DFT results

formula	system	theory	remark	result
one B atom on free-standing monolayer 1H-WS2 with one S vacancy in the upper face	where it lands from below	r²SCAN+rVV10	bonds of the sheet break open	guest z-position relative to the sheet's mid-plane, positive upward -1.45 angstrom; Bader charge q on the B atom 1.11 e; magnetic moment on B within the projector augmented-wave sphere 0.02 Bohr magnetons; distance d(B–S) from the guest B to the sheet's closest S 1.84 angstrom; distance d(B–W) from the guest B to the sheet's closest W 2.06 angstrom; largest shift in position of a sheet atom 0.64 angstrom
Ca adatom on freestanding h-BN (monolayer) with a Stone-Wales bond-rotation defect	adatom binding site reached from the lower side	r²SCAN+rVV10	this method missed its lab check; the atom heals the defect	vertical displacement from the sheet midplane, upward positive -2.42 angstrom
one Cd atom on free-standing monolayer 1T-HfSe2 with one Se vacancy in the upper face	where it lands from above	r²SCAN+rVV10	this method missed its lab check	vertical displacement from the sheet midplane, upward positive 1.83 angstrom
one Sr atom on free-standing monolayer 1H-WS2 with a vacancy of one W and three of its S neighbours (cut from the upper face)	at the transition state for passing through	r²SCAN+rVV10	-	vertical displacement from the sheet midplane, upward positive -0.55 angstrom; Sr Bader charge 1.36 e; site-projected moment of Sr (Hirshfeld scheme) 0.00 Bohr magnetons; spin moment of the whole cell (N↑ − N↓) 0.0 Bohr magnetons; closest Sr–S distance 2.69 angstrom; closest Sr–W distance 3.19 angstrom